Simulation summary

Crystal; Symmetry; Case; Method; Remark; DMFT plasma frequency from the optical conductivity below 0.5 eV [eV]
ZrFe6Ge4; R-3m, no. 166; -; r²SCAN+DMFT at 600 K with a fixed double counting, paramagnetic, from the conductivity under 0.5 eV; -; 3.93
L21 Co2CrAl; -; u: 0.1, j: 0.0, double counting: fixed, kelvin: 600, wavelength: 365; r²SCAN+DMFT at 600 K with U = 0.1 eV, J = 0 eV and a fixed double counting, paramagnetic, from the conductivity under 0.5 eV; -; 4.81
SrFe4As12; Im-3; -; r²SCAN+DMFT at 600 K with no U on the anions and a fixed double counting, paramagnetic, from the conductivity under 0.5 eV; -; 2.44
MnFeAl; P4/nmm, no. 129; -; r²SCAN+DMFT at 600 K with a fixed double counting, paramagnetic, from the conductivity under 0.5 eV; -; 3.69
Ti5ON4; Immm, no. 71; -; r²SCAN+DMFT at 600 K with no U on the anions, paramagnetic, from the conductivity under 0.5 eV; -; 7.04
LiFeSi; P2_1/m, no. 11; double counting: fixed, bands: r2scan, kelvin: 600, wavelength: 5000; r²SCAN+DMFT at 600 K with a fixed double counting, paramagnetic, from the conductivity under 0.5 eV; -; 3.50
Fe5SiB2; I4/mcm, no. 140; -; r²SCAN+DMFT at 600 K with a fixed double counting, paramagnetic, from the conductivity under 0.5 eV; -; 4.07
TmMnGe; Pnma; -; r²SCAN+DMFT at 600 K with a fixed double counting, paramagnetic, from the conductivity under 0.5 eV; -; 2.95
Ti2GeN; P6_3/mmc, no. 194; -; r²SCAN+DMFT at 600 K with no U on the anions, paramagnetic, from the conductivity under 0.5 eV; -; 5.45
Fe3Co3Ga2B; P-62m, no. 189; double counting: fixed, bands: r2scan, kelvin: 600, wavelength: 5000; r²SCAN+DMFT at 600 K with a fixed double counting, paramagnetic, from the conductivity under 0.5 eV; -; 4.08
Mn4Fe2Ga3; I4/mmm, no. 139; double counting: fixed, bands: r2scan, kelvin: 600, wavelength: 5000; r²SCAN+DMFT at 600 K with a fixed double counting, paramagnetic, from the conductivity under 0.5 eV; -; 3.79
Ti4ON; I4_1md, no. 109; -; r²SCAN+DMFT at 600 K with no U on the anions, paramagnetic, from the conductivity under 0.5 eV; -; 4.09
Ti2VO4; Fdd2, no. 43; u: 8.0, double counting: following, kelvin: 600, wavelength: 365; r²SCAN+DMFT at 600 K with U = 8 eV and with a U on the anions, paramagnetic, from the conductivity under 0.5 eV; as a metal, which may be false; 1.79
ZrCoSi; Pnma; -; r²SCAN+DMFT at 600 K with a fixed double counting, paramagnetic, from the conductivity under 0.5 eV; -; 3.06
Mn5GeSi2; Amm2; -; r²SCAN+DMFT at 600 K with a fixed double counting, paramagnetic, from the conductivity under 0.5 eV; -; 3.61
Fe3Co7; C2/m; -; r²SCAN+DMFT at 600 K with a fixed double counting, paramagnetic, from the conductivity under 0.5 eV; -; 5.58